Calculated properties

tetragonal Hf4RhCd [No. 123], constrained to the Hf4RhIn lattice by GGA-PBEsol → density of states within about 0.2 eV of the Fermi energy 0.683 states/eV per atom, isotropically averaged Drude plasma energy 3.650 eV, unscreened plasma energy in the basal plane 4.152 eV, c-axis unscreened plasma energy 2.340 eV, ρ_0λ averaged over transport directions 15.49 10⁻¹⁶ Ω m², resistivity–mean free path product in the basal plane 12.08 10⁻¹⁶ Ω m²